DFT results

## Sn4GeTe4Se in R3m, no. 160
HSE06 with spin-orbit coupling where it matters, at 300 K results
conduction-band DOS effective mass from HSE06: 0.37 mₑ

## In2CdGeN4 in I-42m, no. 121
HSE06 with spin-orbit coupling where it matters, at 300 K results
conduction-band DOS effective mass from HSE06: 0.11 mₑ

## Zn3TeSe2 in Cc
HSE06 with spin-orbit coupling where it matters, at 300 K results
conduction-band DOS effective mass from HSE06: 0.13 mₑ

## CdMg2Se3 in Cc, no. 9
HSE06 with spin-orbit coupling where it matters, at 300 K results
conduction-band DOS effective mass from HSE06: 0.19 mₑ

## rock-salt magnesium selenide
HSE06 with spin-orbit coupling where it matters, at 300 K results
conduction-band DOS effective mass from HSE06: 0.62 mₑ

## Sn5O10P2 in P-1, no. 2
HSE06 with spin-orbit coupling where it matters, at 300 K results
conduction-band DOS effective mass from HSE06: 1.40 mₑ

## zinc-blende ZnSe in F-43m
HSE06 with spin-orbit coupling where it matters, at 300 K results
conduction-band DOS effective mass from HSE06: 0.14 mₑ

## Ga4CaO7 in C2/c, no. 15
HSE06 with spin-orbit coupling where it matters, at 300 K results
conduction-band DOS effective mass from HSE06: 0.38 mₑ

## CaZnOS in P63mc
HSE06 with spin-orbit coupling where it matters, at 300 K results
conduction-band DOS effective mass from HSE06: 0.28 mₑ

## ZnMg2S3 in Cmc21, no. 36
HSE06 with spin-orbit coupling where it matters, at 300 K results
conduction-band DOS effective mass from HSE06: 0.25 mₑ

## Pb2TeSe in R-3m
HSE06 with spin-orbit coupling where it matters, at 300 K results
conduction-band DOS effective mass from HSE06: 0.15 mₑ

## Mg3Ga2Se6 in R3
HSE06 with spin-orbit coupling where it matters, at 300 K results
conduction-band DOS effective mass from HSE06: 0.26 mₑ

## BeZn3Se4 in P-43m, no. 215
HSE06 with spin-orbit coupling where it matters, at 300 K results
conduction-band DOS effective mass from HSE06: 0.16 mₑ

## AlInSe3 in P61, no. 169
HSE06 with spin-orbit coupling where it matters, at 300 K results
conduction-band DOS effective mass from HSE06: 0.81 mₑ

## zinc monoarsenide (ZnAs) in Pbca, no. 61
HSE06 with spin-orbit coupling where it matters, at 300 K results
conduction-band DOS effective mass from HSE06: 0.79 mₑ

## Be2Ge2AsP3 in C2, no. 5
HSE06 with spin-orbit coupling where it matters, at 300 K results
conduction-band DOS effective mass from HSE06: 0.61 mₑ

## BaSi2-type barium digermanide
HSE06 with spin-orbit coupling where it matters, at 300 K results
conduction-band DOS effective mass from HSE06: 0.78 mₑ

## AlGeTe3 in R-3, no. 148, carriers: electrons
HSE06 with spin-orbit coupling where it matters, at 300 K results
conduction-band DOS effective mass from HSE06: 1.19 mₑ